Calculated properties

AgInTe2 (silver indium telluride) [P4/mmm, No. 123] by GGA-PBEsol -> formation energy per atom -0.15 eV atom⁻¹ [lab value: AgInTe2 (I-42d): formation enthalpy -123 kJ/mol]
Mo4SeTe7 [Pm, No. 6] by rVV10 -> formation energy per atom -0.22 eV atom⁻¹
ZrPtP2Cl2 [P2/m, No. 10] by RPBE (remark: doubtful: it includes the strain energy of another functional's geometry) -> formation energy per atom -0.40 eV atom⁻¹
Sr2SnFeO6 [Fm-3m] by LAK -> formation energy per atom -2.40 eV atom⁻¹